Calculated properties

| crystal | space group | case | theory | remark | result | observed |
|---|---|---|---|---|---|---|
| PdRh2Se4 | Fd-3m | - | DFT-r2SCAN | - | density 7.43 g/cm³; energy above competing phases 3 meV/atom; cohesive energy 4.05 eV/atom; states at Fermi level 0.46 per eV per atom | - |
| K3In2Te4 | No. 58 | - | r²SCAN+rVV10 | - | volume 37.7 Å³ per atom | - |
| Mg2Ga2SeS4 | No. 164 | - | DFT-r2SCAN | - | electronic permittivity by r2SCAN 5.42 | - |
| AgNb8Mo3O30(O2) | No. 1 | - | DFT-r2SCAN | the magnetic order is undecided | net magnetic moment 0.02 μB per atom | - |
| rock-salt ZrB | Fm-3m | - | DFT-r2SCAN | - | bulk modulus 163 GPa | - |
| SrCuSeF | No. 129 | - | an optimally tuned hybrid (PBE-based, with a spin-orbit correction) | - | theoretical excess of the least direct gap over the band gap, by the optimally tuned hybrid 0.00 eV | - |
| CuGeAsSe | No. 31 | - | DFT-r2SCAN | - | density 5.54 g/cm³; energy above competing phases 12 meV/atom; cohesive energy 3.47 eV/atom; states at Fermi level 0.08 per eV per atom | - |
| TlCa12Bi7Ge12O48 | No. 148 | - | r²SCANh | - | theoretical least direct gap 3.23 eV; theoretical band gap with spin-orbit coupling 3.12 eV; density 5.83 g/cm³; energy above competing phases 34 meV/atom | - |
| 8H-SiC | P63mc | - | r²SCAN+rVV10 | - | electrons' distance to the next band at their edge 0.21 eV; holes' least distance to the next band, among the states near their edge 0.00 eV; hole mass in the lightest direction 1.15 mₑ; hole mass in the heaviest direction 1.32 mₑ; distance from the holes' edge to the other spin's 0.00 eV; holes' distance to the next band at their edge 0.00 eV | SiC (6H, P63mc): hole mass = 1 m_e |
| Nb5In2 | No. 12 | - | DFT-r2SCAN | - | volume 19.0 Å³ per atom | - |
| GeVO2 | No. 166 | - | DFT-r2SCAN | - | density 5.43 g/cm³; energy above competing phases 184 meV/atom; cohesive energy 5.38 eV/atom; states at Fermi level 0.18 per eV per atom | - |
| Pb4SnTe5 (10-110) | No. 166 | - | r²SCAN+rVV10 | - | semilocal electron affinity 3.66 eV; semilocal ionisation energy 4.44 eV | - |
| La4As3Se | No. 139 | - | r²SCAN+rVV10 | - | elongation of the equilibrium shape 1.02; flatness of the equilibrium shape 1; mean surface energy of the equilibrium shape 0.777 J/m²; formation energy of a 5 nm particle -1.783 eV per atom; sphericity of the equilibrium shape 0.81 | - |
| Ca23CrHf4O32 | No. 10 | - | r²SCAN0 | - | volume 14.2 Å³ per atom | - |
| SrLa7Cu4Sn4O24 | No. 6 | - | DFT-r2SCAN | - | volume 12.9 Å³ per atom | - |
| Mo4N3 | Imm2 | interstitial Ne | DFT-r2SCAN | - | change of the cell's net moment with one Ne atom added 0.00 μB | - |
| B-tantalum pentoxide | No. 15 | O vacancy | the study of a defect in DD-RSH-CAM (with r²SCAN's lattice and size correction) | - | anion vacancy's donor level below the conduction-band bottom, by DD-RSH-CAM 0.55 eV | - |
| Li16Mn7TiTe8O48 | No. 146 | - | r²SCAN+U | - | shear modulus 117 GPa; Young's modulus 281 GPa | - |
| Ca3Pt2P3 | Cmcm | (041) surface | DFT-r2SCAN | - | surface energy 0.83 J/m² | - |
| La4Rh3 | No. 220 | - | DFT-r2SCAN | - | shear modulus 18 GPa; Young's modulus 49 GPa | - |
| Ag2CdSnTe2Se2 | C2 | - | DFT-HSE06 | - | complexity factor of the holes in HSE06 0.8; hole mass in HSE06, in the lightest direction 0.53 mₑ; hole mass in HSE06, in the heaviest direction 0.75 mₑ; least vertical distance from the holes' band to the next, near its edge, in HSE06 0.06 eV; assured complexity factor of the holes in HSE06 0.8; assured density-of-states mass of the holes in HSE06 0.53 mₑ | - |
| Hf2CN (10-14) | No. 166 | - | the study of adsorption in HSE06+D4 (starting from r²SCAN's structures) | - | adsorption energy of H by HSE06+D4 0.19 eV; adsorption energy of S by HSE06+D4 -1.38 eV; adsorption energy of H less that of S by HSE06+D4 1.57 eV | - |
| LuMoO4 | P2/c | no spin | r²SCAN+rVV10 | - | formation energy -2.90 eV per atom | - |
| Ca6Mg2Cd | No. 189 | - | r²SCAN+rVV10 | - | volume 35.1 Å³ per atom | - |
| β1-trinickel silicide (111) | - | - | RPBE | on (111), next to Ni | barrier to splitting gaseous H2O in RPBE 0.75 eV; transition-state energy for splitting H2O in RPBE 0.747 eV; energy of H2O's fragments side by side in RPBE 0.18 eV | - |
| Fe4Ni5Zn | Pmmm | - | DFT-r2SCAN | - | density 8.57 g/cm³; energy above competing phases 20 meV/atom; cohesive energy 4.45 eV/atom; states at Fermi level 0.51 per eV per atom | - |
| Mg2CdZnS4 | No. 121 | - | DD-r²SCANH with spin-orbit coupling | - | theoretical band gap 4.25 eV | - |
| GeC6P2H18Cl4 | No. 14 | - | r²SCAN+rVV10 | - | depth of the self-trapped hole's level 3.35 eV; hole self-trapping energy 0.786 eV | - |
| LaSiTe3 | No. 14 | - | r²SCAN+rVV10 | - | formation energy -1.02 eV per atom | - |
| (NO2)8Mo(AsF6)7F6 | No. 2 | - | r²SCAN+rVV10 | the magnetic order is undecided | net magnetic moment 0.01 μB per atom | - |
| Zr2SiAsSe2 | No. 115 | - | DFT-r2SCAN | - | bulk modulus 43 GPa | - |
| AlMoO4 | No. 65 | - | DFT-r2SCAN | - | shear modulus 136 GPa; Young's modulus 345 GPa | - |